First-principles data

When cubic Ga4As3N [#215] is calculated with PBE+D3, the mixing energy relative to GaAs and GaN in the F-43m structure is 186.0 meV atom⁻¹.